Simulation summary

Task: estimate the DFT-HSE06 result for Ba3Sb2P4 (space group No. 15).
Answer: calculated band gap 0.65 eV

Q: What does SevenNet-l3i5 (machine-learned potential) give for MgSb2 (space group No. 64)?
A: The bulk modulus is 41 GPa.

Q: What does DFT-r2SCAN give for SrSnO3 (strontium tin oxide) (space group No. 74) (at 2.5 gigapascals)?
A: The calculated band gap is 2.69 eV.
In experiments on SrSnO3 (Pnma) at ambient pressure, the band gap is 4.0 eV (approximate value).

Q: What does DFT-r2SCAN give for Hf4Rh4Sb3As (space group No. 215) (lattice parameters set to Ti4Rh4Sb3As values) (remark: doubtful: two programs disagree under PBEsol)?
A: The electron effective mass is 0.86 m_e.

Task: estimate the DFT-r2SCAN result for Ba6Zn2AgIn3 (space group No. 71).
Answer: density of states within about 0.4 eV of the Fermi level 0.783 states/eV per atom

Task: estimate the DFT-PBEsol result for Co6SiSb (space group No. 123) (ε = -2.25% along [001], all other strain components zero).
Answer: mean distance to the nearest neighbour 2.413 Å, shortest distance from Si to its first shell of neighbours 2.380 Å and longest distance from Si to its first shell of neighbours 2.514 Å

Q: What does MGGAC give for LaBiIn2O6 (space group No. 187)?
A: The calculated smallest direct gap is 2.791 eV.

Task: estimate the DFT-r2SCAN result for CdBe7S5Se3 (space group No. 156).
Answer: formation energy -1.00 eV/atom

Task: estimate the r2SCAN+rVV10 result for Sc2C (discandium carbide) (space group No. 164) ((0001) plane strained biaxially by -2.25%).
Answer: volume 17.2 Å³/atom

Q: What does DFT-PBEsol give for Ca2Au5Al2 (space group No. 123) ((100) plane strained biaxially by -0.5%)?
A: The energy relative to the unstrained cell is 0.355 meV/atom and the mean in-plane stress, positive in tension is -0.603 GPa.

Q: What does SevenNet-0 (machine-learned potential) give for CaMgCd2Al2 (space group No. 164)?
A: The elastic constant C44 is 13.33 GPa, the Poisson's ratio (Hill average) is 0.340, the longitudinal speed of sound in a polycrystal is 4.061 km/s, the transverse speed of sound in a polycrystal is 2.002 km/s and the elastic Debye temperature is 237.4 K.

Q: What does DFT-r2SCAN give for Sr2CaGa2As4 (space group No. 12)?
A: The density is 4.764 g/cm³, the mean distance to the nearest neighbour is 2.675 Å, the lattice constant a is 15.67 Å, the lattice constant b is 4.114 Å, the lattice constant c is 7.476 Å and the β of the conventional cell is 108.9 °.